First-principles data

formula; space group; method; remark; average electron effective mass [m0]
Cu2MgTiS2Se2; Fmm2; LDA+U; doubtful; 1.05
Cd2YSbO6; No. 146; vdW-DF-cx; -; 0.27
YLuNb2O8; I-4; GGA-PBEsol; doubtful; 2.16
Na2Li2Zn2SeS3; No. 8; HSE06 hybrid DFT; -; 0.22
RbKNb2O6 (rubidium potassium niobium oxide); No. 107; r2SCAN+rVV10; doubtful; 0.44
CsMg2Cd2P3 (cesium magnesium cadmium phosphide); No. 99; AK13; -; 0.39
ordered PbSe0.8Te0.2; No. 160; DFT-LDA; doubtful: the gap is so narrow that the bands may be inverted; 0.31
BaMgSe2 (barium magnesium selenide); No. 59; r2SCAN+SOC; -; 0.49
K2LaYTe4 (potassium lanthanum yttrium telluride); No. 10; DFT-LDA; doubtful; 0.44
Ba2La2O2S3; C2/m; r2SCAN meta-GGA; -; 0.77
K2PtP2 (potassium platinum phosphide); No. 63; HSE06 hybrid DFT; -; 0.23
GaBrI2; No. 8; BEEF-vdW; doubtful; 0.51
Sr3OS2; P-3m1; mBEEF; -; 0.48
NaCaClBr2; No. 63; DFT-LDA; -; 0.33
AgCuMgSnTe4; No. 82; r2SCAN meta-GGA; -; 0.07
MgPbF6 (magnesium lead fluoride); No. 225; r2SCAN+rVV10+SOC; -; 0.65
ordered Mg0.5Hg0.5S; No. 26; r2SCAN+D3(BJ)-ATM; -; 0.20
KInSi2O6; No. 15; r2SCAN+D3(BJ); -; 0.45
LiSr2NTe; No. 123; r2SCAN meta-GGA; -; 0.23
PbNb2O6 (lead niobium oxide); No. 12; AM05; -; 0.92
Ca2CdTeO6; No. 146; r2SCAN-L; -; 0.44
In2GeF4; I4/mmm; r2SCAN+rVV10; -; 0.25
LuCuOS; No. 67; GGA-PBEsol; -; 0.55
Lu2NbPO8; No. 111; DFT-LDA; -; 2.14